amorphous HfO<sub>2</sub> with 6.7 OH per 100 Å² of surface, HfCl4 adsorbed on a full inhibitor layer of pinacolborane (bound by HBpin + H* → BC6H12O2* + H2; 3.3 per nm²), A = 1.19 nm² per cell; transition-state theory on ωB97M-V//r²SCAN+rVV10 (remark: not checked against measurements; one patch of a glass that a learned potential made; with estimated vibrations); log10 of the rate constant of molecular desorption in s⁻¹ (150 °C): 11.8; log10 of the rate constant of molecular desorption in s⁻¹ (250 °C): 12.8